Simulation summary

## AlCl3 adsorbed on Al-terminated γ-TiAl(110) precovered with 4.4 N(CH3)2 per nm², 1.37 nm² cell
rev-vdW-DF2 results
remark: the surface itself rearranges; the layer rearranges into a higher form than its reference, and a lower one may exist
nearest surface Al distance from adsorbate Cl: 2.78 angstrom
longest Al–Cl bond in the adsorbed species: 2.18 angstrom